crystal, symmetry, system, method, remark, result
Hf2Ta3NbC6, "P-3m1, no. 164", -, SCAN, doubtful: it includes the strain energy of another functional's geometry, E_form -0.8 eV per atom
Na3Ca3AsSb2, "P-62m, no. 189", -, HSE, without LO-TO splitting, maximum zone-center phonon frequency (no LO-TO splitting) 229 cm-1
GeGaAsS, P3m1, -, r2SCANh, -, calculated direct band gap 1.614 eV
HfTiMnNi, P4mm, -, OFR2, -, D(E) averaged from about 0.2 eV below to about 0.2 eV above EF 0.690 states/eV per atom; mean Fermi velocity ⟨vF⟩ 3.377 10⁵ m/s
CaRhP, "P63/mmc, no. 194", cell parameters taken from CaAuP, GGA-PBEsol, -, net spin moment 0.0 Bohr magnetons per atom
NbAg2Au2, "Cm, no. 8", -, PET-OMat-S (machine-learned potential), -, volume per atom 18 A^3/atom
TaNb2Mo, Immm, -, DFT-LDA, -, D(E) averaged from about 0.2 eV below to about 0.2 eV above EF 0.946 states/eV per atom; mean Fermi velocity ⟨vF⟩ 4.741 10⁵ m/s
TlAlF4, P4/mmm, -, HSE, -, calculated band-gap energy 5.5 eV
MgMnC2O6, "R-3, no. 148", under biaxial strain of -1.5% in the (10-10) plane, HSE, -, net spin moment 0.5 Bohr magnetons per atom
V2W3CN4, "P3m1, no. 156", -, r2SCAN+rVV10, -, volume per atom 10 A^3/atom
Pr2CuNi3B4, C222, -, GGA-PBEsol, -, net spin moment 0.5 Bohr magnetons per atom
CdIn2SiO6, "R-3, no. 148", -, GGA-PBEsol, without LO-TO splitting, maximum zone-center phonon frequency (no LO-TO splitting) 712 cm-1
CsAuS, Cmcm, -, r²SCAN, -, E_form -0.9 eV per atom
TaFeIrAl, "F-43m, no. 216", -, HSE, -, net spin moment 0.3 Bohr magnetons per atom
Al5N2PAs2, "Cm, no. 8", -, r²SCAN, -, d_avg (Al site to first-shell neighbours) 2.118 Å
Cs2AgPbF6, "Fm-3m, no. 225", -, GGA-PBEsol, -, volume per atom 19 A^3/atom